Simulation summary

At the r2SCAN+rVV10 level, the band of the rock of NH2 bonded to Si (the higher in wavenumber of 2 such; 2 modes per cell) at the reacting site after the step N-H* + MoCl5 → N-MoCl4* + HCl on β-Si3N4(0001) with 6.0 NH2 and 6.0 NH per nm² (1.5 nm² cell) (remark: such values missed their lab check in r2SCAN+rVV10; other bonds also changed, which the equation doesn't show; the product may have lower forms) shows an intensity-weighted band centre (harmonic) of 911 cm⁻¹ and a harmonic wavenumber with deuterium substituted for hydrogen of 746 cm⁻¹.
At the r2SCAN molecular dynamics level, one impact of a neutral 5 eV Cl atom on fluorinated monoclinic HfO₂(1̄11) surface with 18.3 F atoms per nm² (normal incidence at 0 K, aimed 0.1 Å off the highest Hf, the path missing an F 1.8 Å above the top by 0.54 Å and a top-level Hf by 0.10 Å, z measured downward from the host's highest atom, negative above it) (remark: the total energy wasn't well conserved; one trajectory, not a mean) shows a ΔPE at 1.3 fs of -0.05 eV, a ΔPE at 13.3 fs of -0.07 eV, a ΔPE at 25.4 fs of 0.53 eV, a ΔPE at 35.6 fs of 2.11 eV, a ΔPE at 42.8 fs of 1.72 eV and a ΔPE at 72 fs of 2.50 eV.
At the r2SCAN+rVV10 level, a free-standing (001) film of 10 cation layers cut from rutile (P42/mnm) TiO2 (2×2 cell, with 3 × (O added as a peroxide) on each face per 84 Å² cell) (remark: the same calculation in HSE06 missed its lab check; the k-mesh can miss a band edge) shows an ionization energy (IE) from the bulk VBM to the mean vacuum level of the two faces of 7.05 eV.
According to LAK on r2SCAN geometries, F-43m AlP containing 3.8×10²⁰ cm⁻³ of Sn_Al defects (1.56% of Al sites) (periodically repeated neutral dopants, lattice constants fixed at the undoped r2SCAN values, no SOC) (remark: the same calculation in HSE06 missed its lab check) has a Fermi level position above the VBM of 2.585 eV, an optical (conductivity) effective mass of electrons of 0.434 m_0 and an ωp (unscreened) of 1.10 eV.
At the harmonic transition-state theory on optB88-vdW//rev-vdW-DF2 level, the step SiHCl₃* → SiCl₃* + H* on Cp-precovered CoSi(100) (Co/Si termination, 1.9 Cp nm⁻²) (surface cell area 1.56 nm²) (remark: the same calculation in rev-vdW-DF2 missed its lab check on clean surfaces' barriers; may be too fast, as any rise to the separated fragments isn't counted) shows a log10 of the forward rate constant in s⁻¹ at 200 °C of 7.6, a log10 of the forward rate constant in s⁻¹ at 300 °C of 8.5 and a log10 of the forward rate constant in s⁻¹ at 400 °C of 9.1.
At the r²SCAN level, C at the [11̄0]-tilt Σ3 (112) coherent twin boundary in body-centered cubic W (solute in interstitial positions, 8.13 per nm² of boundary area) shows a nearest-neighbor C-W distance (shortest) of 2.08 Å, a Bader-analysis charge state of the carbon solute (negative = electrons gained) of -1.68 e and a normal expansion relative to the clean grain boundary of 0.36 Å.
According to LAK on r2SCAN geometries, an O atom (bonded to 3 In and 1 Zn; 3.26 Å from the defect) at an O vacancy with one H 2.8 Å away (charge -1; as H on metal; the missing O was bonded to 3 In; the metals nearest to the vacant site are In at 1.6 Å, In at 1.8 Å, In at 2.3 Å, In at 3.2 Å and Ga at 3.6 Å) in In-Ga-Zn oxide (amorphous, 3:1:1 metal atomic ratio) (remark: such values missed their lab check; a learned potential made the glass; it may ionize in a larger cell; metals trap two of the electrons, and in HSE06 such forms are almost never as stable as charge +1) has a C_Q(¹⁷O) of 2.26 MHz.
At the r²SCAN level, Be replacing Si in zinc-blende silicon carbide (net magnetization 2 μB (q = 0), 1 μB (q = -1)) (remark: the spin is unsure; this method missed its lab check) shows an ε(−/0) − Ev of 0.23 eV and an Ec − ε(−/0) of 1.50 eV. As measured, SiC (6H, P63mc) has a defect level above the valence band of 0.38 eV (for Be, acceptor, Hall analysis) and a defect level above the valence band of 0.6 eV (for Be, acceptor, deep Be centres with adjacent C vacancy).